Crystal & Symmetry & System & Theory & Remark & Mean electron effective mass [electron masses] \\
\hline
KCuZrS$_{3}$ & Cmcm, no. 63 & -1% biaxial strain in the (100) plane & DFT-PBE & doubtful & 0.78 \\